Compound & Space group & Method & Result \\
\hline
SrFe2B6 & Immm & r2SCAN & electric field gradient (EFG) V$_{zz}$ at strontium nuclei 7.70 ×10²¹ V/m²; asymmetry parameter η of the Sr EFG tensor 0.42; magnitude of the Sr quadrupole coupling constant 56.8 MHz; maximum strontium nuclear quadrupole resonance (NQR) frequency 9.33 MHz; electric field gradient (EFG) V$_{zz}$ at iron nuclei -5.07 ×10²¹ V/m²; asymmetry parameter η of the Fe EFG tensor 0.57 \\
CaSnSb & Cmcm & r²SCAN+rVV10 & electric field gradient (EFG) V$_{zz}$ at antimony nuclei -35.6 ×10²¹ V/m²; asymmetry parameter η of the Sb EFG tensor 0.75; magnitude of the Sb quadrupole coupling constant 467 MHz; maximum antimony nuclear quadrupole resonance (NQR) frequency 129 MHz \\
Sr2Cu3O5 & Immm & r2SCAN & electric field gradient (EFG) V$_{zz}$ at strontium nuclei -4.67 ×10²¹ V/m²; asymmetry parameter η of the Sr EFG tensor 0.97; magnitude of the Sr quadrupole coupling constant 34.5 MHz; maximum strontium nuclear quadrupole resonance (NQR) frequency 5.28 MHz \\
La$_2$RuSe & P4mm & r²SCAN+rVV10 & electric field gradient (EFG) V$_{zz}$ at ruthenium nuclei 5.21 ×10²¹ V/m²; asymmetry parameter η of the Ru EFG tensor 0.00; magnitude of the Ru quadrupole coupling constant 57.9 MHz; maximum ruthenium nuclear quadrupole resonance (NQR) frequency 17.4 MHz; electric field gradient (EFG) V$_{zz}$ at selenium nuclei -4.79 ×10²¹ V/m²; asymmetry parameter η of the Se EFG tensor 0.00 \\
I$_3$NbSe & C2/c & r²SCAN+rVV10 & electric field gradient (EFG) V$_{zz}$ at niobium nuclei -11.8 ×10²¹ V/m²; asymmetry parameter η of the Nb EFG tensor 0.11; magnitude of the Nb quadrupole coupling constant 91.1 MHz; maximum niobium nuclear quadrupole resonance (NQR) frequency 15.2 MHz; electric field gradient (EFG) V$_{zz}$ at selenium nuclei 39.2 ×10²¹ V/m²; asymmetry parameter η of the Se EFG tensor 0.11 \\
GeKSe$_4$Y & P2$_1$ & r²SCAN+rVV10 & electric field gradient (EFG) V$_{zz}$ at potassium nuclei 0.83 ×10²¹ V/m²; asymmetry parameter η of the K EFG tensor 0.24; magnitude of the K quadrupole coupling constant 1.21 MHz; maximum potassium nuclear quadrupole resonance (NQR) frequency 0.611 MHz; electric field gradient (EFG) V$_{zz}$ at yttrium nuclei -3.43 ×10²¹ V/m²; asymmetry parameter η of the Y EFG tensor 0.65 \\
Ca$_3$Pd$_4$Zn$_2$ & C2/m & r2SCAN & electric field gradient (EFG) V$_{zz}$ at zinc nuclei 7.08 ×10²¹ V/m²; asymmetry parameter η of the Zn EFG tensor 0.56; magnitude of the Zn quadrupole coupling constant 20.9 MHz; maximum zinc nuclear quadrupole resonance (NQR) frequency 5.94 MHz \\
FrKNaSb & P$\bar{3}$m1 & r²SCAN+rVV10 & electric field gradient (EFG) V$_{zz}$ at francium nuclei 0.055 ×10²¹ V/m²; asymmetry parameter η of the Fr EFG tensor 0.00; electric field gradient (EFG) V$_{zz}$ at potassium nuclei -0.64 ×10²¹ V/m²; asymmetry parameter η of the K EFG tensor 0.00; magnitude of the K quadrupole coupling constant 0.927 MHz; maximum potassium nuclear quadrupole resonance (NQR) frequency 0.463 MHz \\
GeTe$_2$Y$_3$ & Immm & r²SCAN+rVV10 & electric field gradient (EFG) V$_{zz}$ at germanium nuclei 4.53 ×10²¹ V/m²; asymmetry parameter η of the Ge EFG tensor 0.42; magnitude of the Ge quadrupole coupling constant 21.5 MHz; maximum germanium nuclear quadrupole resonance (NQR) frequency 3.53 MHz; electric field gradient (EFG) V$_{zz}$ at tellurium nuclei -4.66 ×10²¹ V/m²; asymmetry parameter η of the Te EFG tensor 0.47 \\
Fr$_2$InKSb$_2$ & Ibam & r²SCAN+rVV10 & electric field gradient (EFG) V$_{zz}$ at indium nuclei -0.50 ×10²¹ V/m²; asymmetry parameter η of the In EFG tensor 0.52; magnitude of the In quadrupole coupling constant 9.25 MHz; maximum indium nuclear quadrupole resonance (NQR) frequency 1.51 MHz; electric field gradient (EFG) V$_{zz}$ at antimony nuclei -25.5 ×10²¹ V/m²; asymmetry parameter η of the Sb EFG tensor 0.16 \\
Ti2Mn2RhIrSi2 & P-4m2 & r2SCAN & electric field gradient (EFG) V$_{zz}$ at silicon nuclei 0.087 ×10²¹ V/m²; asymmetry parameter η of the Si EFG tensor 0.74 \\
MnNpS$_5$Sn$_2$ & Cmc2$_1$ & r²SCAN+rVV10 & electric field gradient (EFG) V$_{zz}$ at manganese nuclei -3.30 ×10²¹ V/m²; asymmetry parameter η of the Mn EFG tensor 0.89; magnitude of the Mn quadrupole coupling constant 26.3 MHz; maximum manganese nuclear quadrupole resonance (NQR) frequency 7.09 MHz \\